Task: estimate the PET-OMat-S (machine-learned potential) result for orthorhombic InGa3AlP5 (Imm2) (remark: without LO-TO splitting).
Answer: highest zone-center phonon frequency 438 cm-1

Task: estimate the PET-OMAD-S (machine-learned potential) result for tetragonal Cu2HgSiSe4 (I-42m).
Answer: formation energy -0.28 eV/atom

Q: What does DFT-r2SCAN give for orthorhombic Cu2MgSiSe2Te2 (Fmm2)?
A: The volume is 24.7 Å³/atom.

Q: What does DFT-r2SCAN give for cubic ZrZnCu4 (F-43m) (remark: without LO-TO splitting)?
A: The highest zone-center phonon frequency is 343 cm-1.

Task: estimate the PET-OMAD-S (machine-learned potential) result for monoclinic Zn2CdHgS3Se (Pm) (+1.2% biaxial strain in the (001) plane) (remark: without LO-TO splitting).
Answer: highest zone-center phonon frequency 306 cm-1

Task: estimate the DFT-r2SCAN result for Ag2Cu (P4/nmm) (remark: without LO-TO splitting).
Answer: highest zone-center phonon frequency 209 cm-1

Task: estimate the LDA (VWN) result for cubic In3BN4 (P-43m).
Answer: density of states within about 0.2 eV of the Fermi level 0.044 states/eV per atom

Task: estimate the PET-OMat-S (machine-learned potential) result for VZrTaO6 (P42nm).
Answer: lowest optical phonon at the zone centre (negative if imaginary) 52.02 cm⁻¹

Task: estimate the BEEF-vdW result for monoclinic V10CoNi (C2/m).
Answer: volume 12.9 Å³/atom

Task: estimate the DFT-HSE06 result for orthorhombic BaIn2Te4 (Cccm).
Answer: computed smallest direct gap 1.900 eV

Q: What does DFT-PBEsol give for rhombohedral CdBe3Se3Te (R3m)?
A: The mean electron effective mass is 0.28 m_e.

Q: What does DFT-r2SCAN give for Zn4SSe3 (I-42m) (+2% uniaxial strain along [001])?
A: The static dielectric constant is 9.3.

Task: estimate the DFT-r2SCAN result for monoclinic K2Na2SiCN4 (Cm).
Answer: density 2.052 g/cm³, mean distance to the nearest neighbour 1.868 Å, lattice constant a 11.66 Å, lattice constant b 5.507 Å, lattice constant c 5.559 Å and β of the conventional cell 92.80 °

Task: estimate the DFT-r2SCAN result for ZrIrCu (Cmcm).
Answer: formation energy -0.65 eV/atom

Task: estimate the AK13 result for tetragonal CuIn3P2S2 (P-4m2).
Answer: computed smallest direct gap 0.733 eV

Q: What does SevenNet-l3i5 (machine-learned potential) give for orthorhombic LaYGa2 (Amm2)?
A: The formation energy is -0.61 eV/atom.

Task: estimate the OFR2 result for tetragonal Zn2ZrTi (P4mm).
Answer: density of states within about 0.2 eV of the Fermi level 0.785 states/eV per atom and mean Fermi velocity 2.952 10⁵ m/s

Task: estimate the MS2 result for wurtzite MgSe (P63mc).
Answer: volume 26.2 Å³/atom

Q: What does GFN1-xTB (tight binding) give for Ag2CdI4 (P-42m)?
A: The lowest optical phonon at the zone centre (negative if imaginary) is 38.71 cm⁻¹.

Q: What does rVV10+SOC give for trigonal ZrV2S4Se2 (P-3m1) (-1.5% biaxial strain in the (0001) plane)?
A: The net magnetic moment is 0.22 μB/atom.

Q: What does DFT-PBEsol give for trigonal BePb2SSe2 (P-3m1)?
A: The formation energy is -0.38 eV/atom.

Q: What does DFT-PBEsol give for trigonal SrSbPO6 (P312)?
A: The volume is 12.7 Å³/atom.

Task: estimate the DFT-PBEsol result for orthorhombic Sc2AlN3 (Immm).
Answer: lowest optical phonon at the zone centre (negative if imaginary) 125.0 cm⁻¹

Q: What does DFT-PBEsol give for antiperovskite Ni3InN?
A: The density of states within about 0.2 eV of the Fermi level is 0.396 states/eV per atom.

Task: estimate the DFT-r2SCAN result for tetragonal WMoRu2 (P4/mmm) (remark: doubtful).
Answer: phonon-limited resistivity at 300 K 16.9 μΩ cm

Task: estimate the DFT-HSE06 result for Ba3Mn2O5 (Immm) (remark: not the ground state).
Answer: formation energy -2.24 eV/atom

Task: estimate the DFT-r2SCAN result for tetragonal TaSn2 (I4/mcm).
Answer: resistivity times mean free path, ρλ (along c) 10.55 10⁻¹⁶ Ω m²

Task: estimate the DFT-r2SCAN result for tetragonal LaCo2Al2B (P4/mmm).
Answer: net magnetic moment 0.26 μB/atom

Q: What does SOGGA give for Sn4PbSe5 (I4/m) (at 8 GPa) (remark: without LO-TO splitting)?
A: The highest zone-center phonon frequency is 159 cm-1.

Task: estimate the DFT-r2SCAN result for tetragonal La2NbAsO8 (I-4m2) (+1% biaxial strain in the (100) plane).
Answer: lowest optical phonon at the zone centre (negative if imaginary) 91.52 cm⁻¹, mean electronic relative permittivity 3.557 and long-wavelength refractive index (mean over directions) 1.886

Task: estimate the DFT-HSE06 result for hexagonal ZrV2C (P63/mmc).
Answer: formation energy -0.29 eV/atom

Q: What does DFT-PBEsol give for cubic Cd4LaY (F-43m)?
A: The density of states within about 0.2 eV of the Fermi level is 0.836 states/eV per atom, the Drude plasma energy (mean over directions) is 3.590 eV and the resistivity times mean free path, ρλ (mean over directions) is 16.59 10⁻¹⁶ Ω m².